First-principles data

## B4MoY in Pbam, B monovacancy (V_B), 4h site at (0.21, 0.81, 0.5)
DD-RSH-CAM results
(+1/0) level relative to the valence band maximum: 0.14 eV
(+1/0) level's depth below the conduction band minimum: 0.25 eV

## Ba4Ga2O7 in P21/c, Ga vacancy, site 4e at 0.07 0.07 0.2
HSE06 results
(+2/+1) level relative to the valence band maximum: 0.89 eV

## Mg2SiO4 in Fd-3m, Al on Mg's site
r²SCAN with HSE06 band edges results
remark: further charges may be stable
(+1/0) level relative to the valence band maximum: 6.48 eV

## Ge8SeTe7 in R3m, Ge monovacancy (V_Ge), 9b (0.16, 0.84, 0.83)
r²SCAN+rVV10 with HSE06 band edges results
(0/-1) level relative to the valence band maximum: 0.00 eV
(0/-1) level's depth below the conduction band minimum: 0.62 eV
(-1/-2) level relative to the valence band maximum: 0.00 eV
(-1/-2) level's depth below the conduction band minimum: 0.62 eV

## CaHNaO4Si in P21, Ca-on-Na antisite (Ca_Na)
HSE06 results
(+1/-1) level relative to the valence band maximum: 4.82 eV
(+1/-1) level's depth below the conduction band minimum: 1.47 eV

## La3CuGeS7 in P63, Cu on La's site
HSE06 results
remark: further charges may be stable
(0/-1) level relative to the valence band maximum: 0.60 eV
(0/-1) level's depth below the conduction band minimum: 2.10 eV

## dolomite CaMg(CO3)2 in R-3, Co on Mg's site
r²SCAN with HSE06 band edges results
(+2/+1) level relative to the valence band maximum: 0.34 eV

## tetragonal barium titanate in P4mm, substitutional Ru on the Ti site (Ru_Ti)
r²SCAN with HSE06 band edges results
remark: By its imaginary polar vibration the perfect crystal would distort at 0 K, and these numbers are for the undistorted form
(+1/0) level relative to the valence band maximum: 2.00 eV
(+1/0) level's depth below the conduction band minimum: 1.31 eV
(0/-1) level relative to the valence band maximum: 2.22 eV
(0/-1) level's depth below the conduction band minimum: 1.09 eV
(-1/-2) level relative to the valence band maximum: 2.39 eV
(-1/-2) level's depth below the conduction band minimum: 0.92 eV